Computed values

[r2SCAN+rVV10] Si(001)-(2×1):H surface, apart from the reacting sites, reaction SbH3(g) → SbH2* + H* (dissociative adsorption; SbH2 goes to the Ge atom and H to the Si atom) at the two atoms of one dimer (bare Si and bare Ge), cell cross-section 2.36 nm² parallel to the surface: TS distance between the Sb and Ge atoms that become bonded = 3.18 angstrom, TS distance between the H and Si atoms that become bonded = 1.60 angstrom, d(Sb–H) at the TS (bond cleaved) = 2.00 angstrom, lower bound on the imaginary mode frequency at the first-order saddle point = 51 1/cm